Simulation summary

crystal	symmetry	system	theory	remark	result
Hg3Zn3SeTe5	Pm	Au substituting for Hg (site 3 of 3), 1 in 6	DFT (PBEsol)	-	substitution energy E_sub 0.62 eV
V3Ru (001) surface	Cmcm, #63	4.2 Å film	HSE06 hybrid DFT	-	D(E) averaged from about 0.2 eV below to about 0.2 eV above EF 0.829 states/eV per atom
SrHOCl	P63mc, #186	-	SevenNet-0 (machine-learned potential)	-	enthalpy of formation -2.20 eV atom⁻¹
ordered ZnS0.2Te0.8	Imm2, #44	-	DFT (PBEsol)	-	polycrystalline shear wave velocity 2.149 km/s; Debye temperature (elastic) 241.2 K
ordered Sr0.75Ca0.25Al2	P3m1, #156	neutral vacant Sr site (next to 12 Al and 4 Sr), 36-atom cell	BEEF-vdW	-	D(E) averaged from about 0.4 eV below to about 0.4 eV above EF 0.503 states/eV per atom
Sc2SeS	R3m	(11-20) surface, 7.3 Å film	PET-OMat-S (machine-learned potential)	-	surface energy σ 0.99 J/m²
CsRbBr2F2	I4mm, #107	-	r2SCAN meta-GGA	doubtful	harmonic average of the effective mass of holes over crystal directions 2.533 mₑ
MgSnZn2O4	Cm, #8	Ga substitutional on Zn (site 2 of 2), 1 in 8	PET-OMat-S (machine-learned potential)	-	substitution energy E_sub -0.50 eV
SrMg2Zn2 (100) surface	I4/mmm, #139	11.0 Å film	HSEsol	-	D(E) averaged from about 0.2 eV below to about 0.2 eV above EF 0.490 states/eV per atom
D019 Fe3Ge	P63/mmc	(10-11) surface, 6.0 Å film	optPBE-vdW	-	vacuum work function 4.46 eV
Ti2ZnAl	P4/mmm, #123	neutral C in an interstitial position, 32-atom cell	HISS	-	D(E) averaged from about 0.4 eV below to about 0.4 eV above EF 0.556 states/eV per atom
Mg4NiAu2	R-3m	(10-10) surface, 6.4 Å film	DFT-LDA	-	vacuum work function 3.85 eV
Zr5NbC5	C2/m, #12	Mo substitutional on Zr (site 1 of 3), 1 in 15	DFT (PBEsol)	doubtful: it relaxed to a cell whose proportions differ from the given one's by over 8%	D(E) averaged from about 0.4 eV below to about 0.4 eV above EF 0.357 states/eV per atom
In2S3 (indium(III) sulfide)	Cm, #8	two-dimensional crystal, 2 layers	r2SCAN+D3(BJ)	-	cleaving energy 0.30 J/m²
HgTlCl (100) surface	P4/nmm, #129	6.5 Å film	HSE06 hybrid DFT	-	calculated energy gap 2.46 eV
CaPdRuGe2	I-4m2, #119	In substitutional on Pd, 1 in 5	HSE06 hybrid DFT	-	D(E) averaged from about 0.4 eV below to about 0.4 eV above EF 0.351 states/eV per atom
YRhBC	P4/nmm	O substituting for C, 1 in 8	TM	doubtful: it includes the strain energy of another functional's geometry	substitution energy E_sub -5.57 eV
HfNb4C3	P63/mmc, #194	N substitutional on C (site 2 of 2), 16.7% N	r2SCAN+SOC	-	D(E) averaged from about 0.4 eV below to about 0.4 eV above EF 0.568 states/eV per atom
Mg3CdB8	P6/mmm	-	DFT (PBEsol)	-	D(E) averaged from about 0.4 eV below to about 0.4 eV above EF 0.213 states/eV per atom; ΔH_mix relative to MgB2 (P6/mmm) and CdB2 (P6/mmm) 3.792 meV/atom
TaV2W3	P4/mmm	Nb substituting for W (next to 8 V and 6 W), 1 in 12	r2SCAN+D3(BJ)-ATM	-	substitution energy E_sub 0.28 eV
Ba2LuBiO6	C2/m	neutral O vacancy (4-fold site), 30-atom cell, from the pure elements	r2SCAN+rVV10	-	defect formation energy 3.03 eV
La3IrAu (110) surface	Cmcm, #63	11.9 Å film	vdW-DF-cx	-	D(E) averaged from about 0.2 eV below to about 0.2 eV above EF 0.989 states/eV per atom
Ru5Ir	P-62m, #189	neutral vacant Ru site (next to 2 Ir and 10 Ru), 36-atom cell	r2SCAN meta-GGA	-	average nearest-neighbor outward relaxation at the defect site -0.005 angstrom; maximum host-atom displacement 0.041 angstrom
Y5InTe4	I4/m	-	PET-OMAD-S (machine-learned potential)	-	enthalpy of formation -1.25 eV atom⁻¹